Simulation summary

Crystal & Symmetry & Case & Functional & Remark & Ballistic conductance per width [G₀/nm] & Ballistic conductance per cross-sectional area [×10¹⁵ S/m²] & Ratio to the bulk's ballistic conductance per area & Ratio to the bulk's conductivity (at the same constant relaxation time) \\
\hline
orthorhombic TiSi$_{2}$ & Cmcm & freestanding 0.9 nm (010) film, slab of 6 atomic planes cleaved to leave Si 1.99 Å above the underlying Ti plane on each face, conduction along [100] at 300 K & r2SCAN & not checked against measurements & 9.61 & 0.826 & 2.28 & 1.91 \\